According to WC, InGa2PSbAs (P1) (remark: doubtful: it includes the strain energy of another functional's geometry) has an energy of mixing from InGa2PAs2 and InGa2PSb2 in the Imm2 structure of 9.374 meV/atom.